Calculated properties

Q: What does ωB97M-V//r²SCAN+rVV10 give for the reaction MoO2Cl2 → MoO2Cl* + Cl* (dissociative adsorption) on TiO2 (anatase, clean (101) surface) (lateral cell area of 1.16 nm²) (remark: r2SCAN+rVV10 missed its lab check on barriers; a lower path may exist)?
A: The surface reaction barrier from the adsorbed reactant, E_act is 0.35 eV, the saddle-point energy relative to the separated reactants is -1.17 eV, the reverse barrier height E_b,rev is 0.56 eV and the overall reaction barrier, maximum energy rise from any state to a subsequent state is 0.35 eV.

Task: estimate the HSE06-D3(BJ)//r²SCAN+rVV10 result for the etch step (*N)2(*NH)Si(NH2) + HF(g) → (*N)2SiF(NH2)···*NH2 (HF adding across the Si-N back bond (to *NH)) on non-crystalline Si3N4 with surface concentrations [NH2] = 4.3 nm⁻² and [NH] = 4.3 nm⁻² (at the Si that starts bonded to N at 1.71, N at 1.71, N at 1.81 and N at 1.85 Å, 1.16 nm² cell) (remark: r2SCAN+rVV10 missed its lab check on barriers; a lower path may exist; its edge-sharing tetrahedra may be unusually reactive; one patch of a glass that a learned potential made; one site of one small amorphous model; the surface is metastable, as it has a lower form).
Answer: E(TS) − E(adsorbed reactants) 1.74 eV and relative TS energy (separated reactants = 0) 0.84 eV

Q: What does r²SCAN+rVV10 give for the reaction H2O(g) → OH* + H* (dissociative adsorption) at two bonded surface atoms (bare Si and bare Si) on H-covered Si(110) surface, apart from the reacting sites (lateral cell area of 1.25 nm²) (remark: this method missed its lab check on barriers)?
A: The surface reaction barrier from the adsorbed reactant, E_act is 0.52 eV, the saddle-point energy relative to the separated reactants is -0.44 eV and the reverse barrier height E_b,rev is 2.47 eV.

Q: What does HSE06-D3(BJ)//r²SCAN+rVV10 with a CCSD(T) cluster correction give for the etch step (*O)2SiCl2 + HF(g) → (*O)SiCl2F + *OH (HF breaking the Si-O back bond; once the site has reacted with 1 HCl) on low-cristobalite SiO2(101) carrying 4.9 single silanol (≡Si–OH) sites per nm² (1.63 nm² slab model) (remark: r2SCAN+rVV10 missed its lab check on barriers)?
A: The E(TS) − E(adsorbed reactants) is 1.86 eV, the relative TS energy (separated reactants = 0) is 1.27 eV and the back-reaction barrier is 1.19 eV.

Task: estimate the RPBE//r²SCAN+rVV10 result for the reaction B2H6(g) → BH3* + BH3(g) (dissociative adsorption) at the two atoms of one dimer (bare Ge and bare Ge) on otherwise H-terminated Si(001)-(2×1) with a top layer of Ge (lateral cell area of 2.36 nm²) (remark: r2SCAN+rVV10 missed its lab check on barriers; the products lie above the transition state; the saddle covers only part of the step).
Answer: surface reaction barrier from the adsorbed reactant, E_act 0.46 eV, saddle-point energy relative to the separated reactants 0.65 eV and effective energy barrier including the desorption step (largest climb from any state to any later state) 0.94 eV

Q: What does RPBE//r²SCAN+rVV10 give for the etch step (*Ge)3GeCl + NH3(g) → (*Ge)3Ge(NH2) + HCl(g) (NH3 replacing Cl) on chlorine-terminated germanium (111) with one Ge-Cl bond per top-layer atom (1.25 nm² slab model) (remark: r2SCAN+rVV10 missed its lab check on barriers; other bonds change too)?
A: The E(TS) − E(adsorbed reactants) is 1.03 eV, the relative TS energy (separated reactants = 0) is 1.10 eV, the activation barrier in the backward direction from an intermediate is 0.61 eV and the overall E_a (max. rise from any state to a later one, incl. desorption) is 1.15 eV.

Q: What does r²SCAN+rVV10 give for the reaction C5H13O2Si* + H2 → C5H14O2Si + H* at a full inhibitor layer of trimethoxy(propyl)silane (bound by Si(nPr)(OMe)3 + H* → SiC5H13O2* + CH4O; 1.6 per nm²) on amorphous Ta2O5 surface bearing 4.7 OH groups per nm² (slab cell with a surface area of 1.27 nm²) (remark: this method missed its lab check on layers' densities and losses; one patch of a glass that a learned potential made; the slab has a lower form)?
A: The E_TS − E_IS, with the adsorbed state as initial state (IS) is 2.36 eV, the E_TS − E(separated reactants) is 2.30 eV, the reaction energy from the separated reactants to the adsorbed products is 1.33 eV, the energy of the separated products relative to the separated reactants is 2.51 eV and the desorption energy E_des of the gas-phase product is 1.18 eV.

Task: estimate the rev-vdW-DF2//r²SCAN+rVV10 result for the etch step *MoOCl + *Cl → MoOCl2(g) (the Mo is an adatom, and takes Cl from the terrace) on Mo(110) with 5.4×10¹⁴ Cl/cm² on its terrace (A = 1.12 nm² per surface cell) (remark: not checked against measurements).
Answer: reaction barrier 0.25 eV and energy barrier of the back reaction from the adsorbed products 0.10 eV